Compound & Case & Method & Remark & Valence band maximum minus Fermi energy for the pristine crystal with an equal number of holes in the rigid-band picture [eV] & Rigid-band DOS at EF of the host at the same p-type carrier concentration [per eV per cm³] \\
\hline
c-Ge (Fd-3m) containing 1.4×10²¹ V atoms per cm³ on lattice sites (3.12 at.%) & neutral dopants in a periodic supercell, undoped r2SCAN lattice parameters, without SOC, CBM taken at L & HSE06 on r²SCAN geometries & not checked against measurements & 0.489 & 4.7e+21 \\